Computed values

According to r2SCAN+rVV10, Fr2LiNbSe4 in Fddd, #70 has a theoretical bandgap energy of 2.16 eV.
At the r²SCAN level, AlTa3(PO4)6 in R3, #146 shows an aluminum 3p occupation number per atom of 0.8, an aluminum 3p band centre (filled states only, valence band top at zero) of -5.39 eV, a tantalum 5d occupation number per atom of 2.3, a tantalum 5d band centre (filled states only, valence band top at zero) of -4.82 eV, a phosphorus 3p occupation number per atom of 1.0 and a phosphorus 3p band centre (filled states only, valence band top at zero) of -5.37 eV.
According to r2SCAN+rVV10, KCu2IBr2 in P21/m has a ΔE_f of -0.83 eV atom⁻¹.
According to r2SCAN+rVV10, Rb3Au3Sb2 in R-3m, #166 has a rubidium 4p occupation number per atom of 6.0, a rubidium 4p band centre (filled states only, valence band top at zero) of -11.80 eV, a gold 5d occupation number per atom of 9.8, a gold 5d band centre (filled states only, valence band top at zero) of -3.51 eV, an antimony 5s occupation number per atom of 1.7 and an antimony 5s band centre (filled states only, valence band top at zero) of -8.56 eV.
According to r²SCAN, TaNb5Ru6 in Immm, #71 has an interband ε_2 at 3 eV of 29 and an interband ε_2 at 5 eV of 16.
At the r²SCAN level, FeCo4Al5 in P4/mmm, #123 shows a volume of 11.6 Å³/atom.
According to HSE06, K2AgPu3O12 in C2/m, #12 has a theoretical bandgap energy of 2.03 eV.
At the r2SCAN shifted to the HSE06 gap level, Cs2RbRuF6 in Fm-3m shows a linear absorption coefficient (direct transitions, 589 nm) of 0.00 per μm and a theoretical maximum power conversion efficiency of a 0.5 μm thick solar cell from direct absorption of 0.0 %.
At the r²SCAN level, ordered Hf0.25Zr0.75Zn in P4/mmm, #123 shows a density of states at the Fermi level of 0.17 per eV per atom.
According to r2SCAN+U, NbMo2O6 in P42nm has a magnetization M of 0.00 μB/atom.
At the r²SCAN level, Co2RhPt in P4/mmm, #123 shows a m(Co) of 2.22 μ_B, a m(Rh) of 0.95 μ_B and a m(Pt) of 0.34 μ_B.
At the r²SCAN level, Ba3Sn2 in P43212 shows a volume of 40.2 Å³/atom.
At the r2SCAN+rVV10 level, NiThI in C2/m shows a ΔE_f of -0.88 eV atom⁻¹.
At the r2SCAN+rVV10 level, Ra2PCl in R-3m, #166 shows a phosphorus 3p occupation number per atom of 5.0, a phosphorus 3p band centre (filled states only, valence band top at zero) of -0.34 eV, a chlorine 3p occupation number per atom of 5.8 and a chlorine 3p band centre (filled states only, valence band top at zero) of -4.56 eV.
According to r²SCAN, La3CuIn3 in C2/m, #12 has a volume of 29.3 Å³/atom.
According to r2SCAN+rVV10, C16H14CdN6S4 in P-1 has a single-crystal elastic constant C24 of -4.5 GPa, a single-crystal elastic constant C25 of 4.1 GPa, a single-crystal elastic constant C26 of -0.1 GPa, a single-crystal elastic constant C34 of -3.0 GPa, a single-crystal elastic constant C35 of -1.0 GPa and a single-crystal elastic constant C36 of -5.1 GPa.
At the r2SCAN+rVV10 level, NbHTe2 in R3m, #160 shows a K_0 of 43 GPa.
At the r2SCAN+rVV10 level, Ba3P in Cmcm, #63 shows a shortest Ba–P distance of 3.29 Å.
According to r2SCAN+rVV10, C2H10Ga2Ge4N2O12 in P-1, #2 has a shortest N–H distance of 1.02 Å, a shortest H–C distance of 1.09 Å, a shortest H–O distance of 1.67 Å, a shortest Ge–O distance of 1.73 Å and a shortest Ga–O distance of 1.82 Å.
According to r²SCAN, Sr2Pt2Ga3Sn in Cm has a R at λ = 450 nm of 43 %, a R at λ = 550 nm of 49 %, a R at λ = 633 nm of 56 % and a R at λ = 650 nm of 57 %.
At the r2SCAN+U level, Rb2NaPu3O12 in R-3m shows a Pu spin moment magnitude (with SOC) of 0.99 μ_B and a total spin moment M_spin with spin–orbit coupling (SOC) of 0.97 μB per formula unit.
According to r²SCAN, Zr9Co2P4 in P4/mbm, #127 has a Bader partial charge averaged over Zr sites of 1.06 e, a Bader partial charge averaged over Co sites of -1.08 e and a Bader partial charge averaged over P sites of -1.86 e.
At the r²SCAN level, YTi2Ga2 in I4/mmm shows a Ga–Ga nearest-neighbor distance of 2.48 Å, a shortest Ti–Ga distance of 2.69 Å and a shortest Y–Ga distance of 3.11 Å.
According to r²SCAN, V3Mn2Co in P4/mmm has a volume of 12.6 Å³/atom.
According to r2SCAN+rVV10, RbLiSe in P4/nmm has a Bader partial charge averaged over Rb sites of 0.75 e, a Bader partial charge averaged over Li sites of 0.88 e and a Bader partial charge averaged over Se sites of -1.63 e.
At the r²SCAN level, Y2AuZn7 in P-4m2, #115 shows an Y-site V_zz of 2.93 ×10²¹ V/m² and an Y quadrupolar asymmetry parameter η_Q of 0.09.
According to r²SCAN, Rh2NiSn in I4/mmm, #139 has a Sn-site V_zz of -4.16 ×10²¹ V/m² and a Sn quadrupolar asymmetry parameter η_Q of 0.00.
At the r²SCAN level, PbCuSF in P4/nmm, #129 shows a non-SOC r2SCAN band gap of 1.32 eV.
At the r²SCAN level, Sc4RhPt2Zn in R-3m, #166 shows an elastic shear modulus of 52.1 GPa, an elastic modulus of 138 GPa, a Poisson's ratio (μ) of 0.32, a volumetric mass density of 8.73 g/cm³, an incompressibility K of 131 GPa and an A^U of 0.04.
According to r2SCAN+rVV10, Zn2PaBr8 in C2/m has a spin splitting between the valence band edges of 2.15 eV and a fully spin-polarised energy range at the bottom of the conduction band of 0.47 eV.
At the r2SCAN+rVV10 level, Ba2Pt4InBi3 in P-4m2 shows an abs(C_Q) for In of 40.2 MHz and a position of the highest-frequency peak in the indium NQR spectrum of 6.71 MHz.
According to r²SCAN, Ca4Ag5Ge3 in Cm, #8 has a density of states at the Fermi level of 0.31 per eV per atom.